Simulation summary

| Compound | Method | Remark | ΔrH(298 K) [kJ mol⁻¹] | Molar Gibbs energy change on reaction at 100 °C and a pressure of 1 bar [kJ mol⁻¹] | Molar Gibbs energy change on reaction at 200 °C and a pressure of 1 bar [kJ mol⁻¹] | Molar Gibbs energy change on reaction at 300 °C and a pressure of 1 bar [kJ mol⁻¹] | Molar Gibbs energy change on reaction at 400 °C and a pressure of 1 bar [kJ mol⁻¹] |
|---|---|---|---|---|---|---|---|
| homogeneous gas-phase reaction of the Mo(N(CH₃)₂)4 precursor with SiH₂Cl₂ (silylated product Mo(N(CH₃)₂)3(SiHCl₂), byproduct HN(CH₃)₂) | ωB97M-V//ωB97X-D3(BJ) | not checked against measurements | 27.5 | 18.4 | 16.6 | 14.9 | 13.4 |